Simulation summary

| compound | symmetry | method | electron effective mass m* [m₀] |
|---|---|---|---|
| Al$_{2}$SSe$_{2}$ | No. 9 | GLLB-SC | 0.28 |